Computed values

Q: What does r²SCAN give for Mg on the Sc site at the Σ5 (210)[001] symmetric tilt grain boundary of L1_2 Al3Sc (with 0.89 solute atoms per square nanometre) (remark: not checked against measurements)?
A: The lowest segregation energy relative to the same kind of site in bulk Al3Sc (negative if bound) is -0.45 eV.